DFT results

Q: What does r2SCAN-D4//ωB97X-D3(BJ) give for the gas-phase dissociation GeH2(OMe) → GeH2 + OCH3 (remark: not checked against measurements)?
A: The bond dissociation energy at 0 K is 2.67 eV.

Task: estimate the DFT-HSE06 result for V_Y in cubic Y2O3 (charge +2, spin 3/2, on the Y site with 6 O at a mean 2.28 Å, about C2 symmetry, nucleus: O with 1 O at 1.32 Å and 2 Y at 2.57 to 2.62 Å, 3.67 Å from the atom with the most spin, mean of 2 alike) (remark: the state is in doubt; the ground state is unsure; the sign means little, as η is near 1).
Answer: quadrupole coupling eQVzz/h of ¹⁷O 15.0 MHz and field-gradient asymmetry η 0.93

Task: estimate the r2SCAN + Boltzmann transport with a constant mean free path result for CaCu2Ge2 (calcium copper germanide) in I4/mmm, tetragonal (relaxed using the r2SCAN functional) (remark: this method missed its lab check).
Answer: ordinary weak-field Hall coefficient at 295 K (negative if electron-like) (field along a) 1.48 ×10⁻¹⁰ m³/C, ordinary weak-field Hall coefficient at 295 K (negative if electron-like) (field along c) 0.035 ×10⁻¹⁰ m³/C and ordinary weak-field Hall coefficient at 295 K (negative if electron-like) (averaged over directions) 0.998 ×10⁻¹⁰ m³/C

Q: What does DFT-r2SCAN give for an O atom (bonded to 3 Ga; 3.83 Å from the defect) at interstitial H (charge +1; as a hydroxyl; nearest metals Ga at 2.3 Å, Ga at 2.4 Å, Ga at 2.4 Å, Ga at 2.8 Å and Ga at 3.0 Å) in Ga2O3 (amorphous) (remark: such values missed their lab check; a learned potential made the glass)?
A: The quadrupole coupling C_Q of ¹⁷O is 5.24 MHz and the field-gradient asymmetry η is 0.31.